## Sc6In2O(111) surface [Fm-3m], 20.5 Å thick film
r2SCAN+D3(BJ) results
density of states within about 0.2 eV of the Fermi level: 1.168 states/eV per atom

## EuFe2P2(101) surface [I4/mmm], 7.1 Å thick film
r2SCAN results
density of states within about 0.2 eV of the Fermi level: 0.663 states/eV per atom
spin polarisation near the Fermi level: 35.11 %
largest spin moment on one atom: 6.810 μB

## IrRhNi2Al4, (11-20)-oriented film, roughly 8 Å in thickness, a {110} face of the cubic parent, outermost aluminum substituted with silver
N12 results
density of states within about 0.2 eV of the Fermi level: 0.605 states/eV per atom

## V5Se2S2(001) surface [C2/m], 6.4 Å thick film
PBEsol results
density of states within about 0.2 eV of the Fermi level: 0.881 states/eV per atom
spin polarisation near the Fermi level: 29.92 %
largest spin moment on one atom: 0.980 μB

## TiW2(001) surface [I4/mmm], 19.0 Å thick film
r2SCAN results
density of states within about 0.2 eV of the Fermi level: 1.057 states/eV per atom

## Ta3W2Mo [P4/mmm]
SCAN+rVV10 results
density of states within about 0.2 eV of the Fermi level: 0.710 states/eV per atom

## FePdNi4 [C2/m], (100) surface, 11.3 Å film
r2SCAN results
density of states within about 0.2 eV of the Fermi level: 0.747 states/eV per atom
spin polarisation near the Fermi level: -63.71 %
largest spin moment on one atom: 3.225 μB

## Sc2AsS(11-20) surface [R-3m], 7.5 Å thick film
HSE06 results
density of states within about 0.2 eV of the Fermi level: 0.438 states/eV per atom

## TaNb2 [I4/mmm], (001) surface, 9.8 Å film
rev-vdW-DF2 results
density of states within about 0.2 eV of the Fermi level: 1.107 states/eV per atom

## Rh3Al4(0001) surface [R-3m], 13.4 Å thick film
r2SCAN+D3(BJ)-ATM results
density of states within about 0.2 eV of the Fermi level: 0.448 states/eV per atom

## La4AgAl(110) surface [P4/mmm], 10.9 Å thick film
r2SCAN results
density of states within about 0.2 eV of the Fermi level: 1.191 states/eV per atom

## L12 YPd3
sX-LDA results
density of states within about 0.2 eV of the Fermi level: 0.209 states/eV per atom
mean Fermi velocity: 9.347 10⁵ m/s